[hybrid DFT (HSE06)] MgB12H12 (space group Cc): calculated least direct gap = 6.12 eV, calculated band gap with spin-orbit coupling = 5.98 eV
[r²SCAN+U+rVV10] Cs2MoI4Cl2 (space group P-1): sizes of spin moments (with spin-orbit coupling, Mo) = 2.12 μB, net spin moment (with spin-orbit coupling) = 2.05 μB per formula unit
[DFT (r2SCAN)] In6 Sn5 Sr1 (space group Immm, no. 71): density = 6.84 g/cm³
[DFT (r2SCAN)] C1 In1 N1 Sc3 (space group P-3m1, no. 164): site moments (C) = 0.13 μB
[r²SCAN+rVV10] C28H18Br4CuF2N2O2 (space group C2): mean Bader charge (F) = -0.70 e
[GW (G₀W₀@r²SCAN)] stibnite antimony trisulfide (space group Pnma, no. 62): calculated band gap = 1.9 eV; vs measured: band gap 1.7 eV (0 K)
[DFT (r2SCAN)] K2 N1 O2 P1 (space group Cmcm, no. 63): energy above hull = 19 meV/atom, cohesive energy = 4.41 eV/atom, density = 2.70 g/cm³
[r²SCAN+rVV10] C8H13NO5S (space group Cmc21, no. 36): mean Bader basin volume (C) = 7.4 Å³, mean Bader basin volume (H) = 5.9 Å³, mean Bader basin volume (O) = 16.5 Å³, mean Bader basin volume (N) = 12.0 Å³, mean Bader basin volume (S) = 14.3 Å³